Calculated properties

Q: What does r²SCAN+rVV10 give for Hf2TiRe in Fm-3m?
A: The magnetic moment per atom is 0.6 μB/atom.

Task: estimate the r2SCAN result for DyRuSi in P4/nmm, tetragonal (remark: 4f moments left out).
Answer: magnetic moment per atom 0.0 μB/atom

Q: What does HSE06 give for Pr2Sm2O4Se3 in Amm2 (remark: 4f moments left out)?
A: The magnetic moment per atom is 0.0 μB/atom.

Task: estimate the r²SCAN+rVV10 result for LiS4TlZn2 in I-4, tetragonal.
Answer: magnetic moment per atom 0.0 μB/atom

Task: estimate the r2SCAN result for C4LuNdNi2 in Amm2, orthorhombic (remark: 4f moments left out).
Answer: magnetic moment per atom 0.0 μB/atom

Task: estimate the r2SCAN result for Mo4ZnB4 in P-4m2.
Answer: magnetic moment per atom 0.0 μB/atom

Q: What does r²SCAN+rVV10 give for NiSnTh in F-43m, cubic?
A: The magnetic moment per atom is 0.0 μB/atom.

Task: estimate the r2SCAN result for Pt7Th2U in I4/mmm, tetragonal.
Answer: magnetic moment per atom 0.0 μB/atom

Q: What does r2SCAN give for LaCu in Pnma?
A: The magnetic moment per atom is 0.0 μB/atom.

Task: estimate the r²SCAN+rVV10 result for AlLiO4Ti in P4_122, tetragonal.
Answer: magnetic moment per atom 0.0 μB/atom

Q: What does PBE give for LiPt in P63/mmc?
A: The magnetic moment per atom is 0.0 μB/atom.

Q: What does r²SCAN+rVV10 give for Cl2O8Pb3V2 in P2/c, monoclinic?
A: The magnetic moment per atom is 0.0 μB/atom.